Computed values

* TeSe2 [C2]: HSE calculated Eg 1.22 eV
* Gd2Pd2Bi intermetallic [P4/mbm]: r²SCAN calculated Eg 0.00 eV